Compound; System; Method; Remark; q_stable at EF = E_VBM of monoclinic ZrO2 [e]; Equilibrium charge state q for EF at the monoclinic ZrO2 CBM [e]
vacant O site near the interface of (001)-oriented monoclinic ZrO2 on amorphous SiO2; 0.6 Å from interface 2 in a-SiO2, coordinated by 1 Si and 1 Zr; HISS; "one site in one model; shallow levels aren't counted"; 2; -1